Crystal, System, Method, Remark, "Log10 of the rate constant of crossing the barrier in s⁻¹ (from the adsorbed state, 25 °C)", "Log10 of the rate constant of crossing the barrier in s⁻¹ (from the adsorbed state, 250 °C)", "Log10 of the rate constant of crossing the barrier in s⁻¹ (from the adsorbed state, 600 °C)"
α-cristobalite SiO2(101) surface with 4.9 NH2 groups per nm², "etch step (*O)3Si(NH2) + HCl(g) → (*O)3SiCl + NH3(g) (HCl replacing NH2), 1.63 nm² surface cell", transition-state theory on HSE06-D3(BJ)//r2SCAN+rVV10, "r2SCAN+rVV10 missed its lab check on barriers; a higher saddle may lie on the way; a lower path may exist; a proton is already shared or passed in the adsorbed state; the saddle covers only a later part of the step; the surface is metastable, as it has a lower form", -8.7, 0.8, 5.9